Simulation summary

The etch step Cl2(g) → Cl (held as an anion, near the surface but with no covalent bond to it) + Cl (on the site's own Si and its neighbour Si), with the surface's Si-Si parted (the first reaction of Cl2 near the Si-Ge back bond of (*Ge)(*Si)(*SiCl)SiCl; Ge in place of one of the site's Si neighbours) on dimerized Si(100)-(2×1) with one terminal Si-Cl bond per dimer atom (periodic slab with a lateral area of 1.18 nm²) was studied in transition-state theory on RPBE//r2SCAN+rVV10 (remark: r2SCAN+rVV10 missed its lab check on barriers; another bond may react more easily), where its log₁₀ of the barrier-crossing rate (s⁻¹ per free site) from the gas phase at 25 °C and 1 Torr equals -20.1, its log₁₀ of the barrier-crossing rate (s⁻¹ per free site) from the gas phase at 250 °C and 1 Torr equals -10.4 and its log₁₀ of the barrier-crossing rate (s⁻¹ per free site) from the gas phase at 600 °C and 1 Torr equals -5.1.
the gas-phase formation of WH₃(CH₃)₃ and CH₄ from WH₂(CH₃)₄ and H₂ by protonolysis was studied in ωB97X-D3(BJ), where its molar reaction entropy ΔrS at T = 298 K and p = 1 bar equals 14.3 J/(mol K) and its vibrational zero-point term in ΔrH equals 15.2 kJ/mol.
Within PBE0-D4//rev-vdW-DF2, solid C10H16N2S4Te (SMILES S=C(S[Te]SC(=S)N1CCCC1)N1CCCC1) (4 formula units per primitive cell of the P21/c molecular crystal) (remark: the same calculation in rev-vdW-DF2 missed its lab check on differences between like compounds) is found to have an E_sub (no ZPE or thermal corrections) of 171.4 kJ/mol, an enthalpy of sublimation at 298 K, estimated as the static sublimation energy minus 2RT of 166.4 kJ/mol and a D4 dispersion correction to the static sublimation energy of 159.4 kJ/mol.
Within r2SCAN on HSE06 geometries, the B–Si complex (B_C–Si_C) in diamond (C) (charge 0, spin 1/2, about C3v symmetry, nucleus: C with 3 C at 1.53 to 1.55 Å and 1 B at 1.54 Å, 1.54 Å from the atom with the most spin, mean of 3 alike) is found to have a spin-up minus spin-down electron count in the atom's Voronoi cell of 0.033 electrons.
cubic SiC (3C, F-43m) with 3.12% of the carbon atoms replaced by cadmium (1.5×10²¹ cm⁻³) (neutral dopants on a regular lattice, r2SCAN cell of the dopant-free crystal, SOC off) was studied in r²SCAN (remark: not checked against measurements; its carriers are neither clearly free nor bound), where its calculated mean position of the second-lowest majority-spin-channel impurity band within the gap with respect to the valence-band top equals 1.92 eV, its calculated minimum energy of the second-lowest majority-spin defect band within the gap, measured from the valence-band edge equals 1.79 eV, its calculated upper band edge of the second-lowest majority-spin defect band in the gap, relative to the valence band top equals 2.17 eV, its electron occupancy of the next-to-lowest majority-spin impurity band in the gap equals 100 %, its Cd-projected weight of the second-lowest majority-spin impurity band within the bandgap equals 28 % and its 2nd-lowest majority-spin in-gap IB weight on Cd's neighbors equals 27 %.
Within PBE0-D3(BJ)/SMD//B3LYP-D4, the aqueous oxidation of the Ge-Si bond of Ge(SiH3)2(OH)-SiH3 (a cluster model of SiGe) by H2O2 with F⁻ (3 further explicit waters, etchant at 1 mol/L, its parts already together, multistep oxidation) (remark: this method missed its lab check) is found to have a Gibbs energy of the fourth intermediate relative to the separated reactants (with the bond broken and nothing in its place, 25 °C) of 42.3 kJ/mol, a Gibbs energy of the fifth transition state relative to the separated reactants (Ge-O forms, O-O breaks and 3 H transfers, 25 °C) of 65.2 kJ/mol and a relative free energy of the product complex (PC) at 25 °C, with the sum of the isolated reactants set to zero of -403.4 kJ/mol.
the aqueous cleavage of the Si-N bond of SiF3-N(SiH3)2 (a cluster model of silicon nitride) by HF2⁻ (no further explicit waters, etchant at 1 mol/L, associative path) was studied in PBE0-D3(BJ)/SMD//B3LYP-D4 (remark: this method missed its lab check; the change with temperature is unreliable; with so few waters the barrier may be far off; ωB97M-V's Si-N barriers are far below those from measured etch rates), where its base-10 logarithm of the per-bond Eyring rate in s⁻¹ at 80 °C and an etchant concentration of 1 mol L⁻¹ equals 5.1.
Ru(dmpd)2 adsorbed on Ru(0001) (dmpd: 2,4-dimethylpentadienyl) was studied in rev-vdW-DF2, where its ΔZPE of adsorption equals -0.15 eV and its Bader net charge Q_ads equals -0.14 e.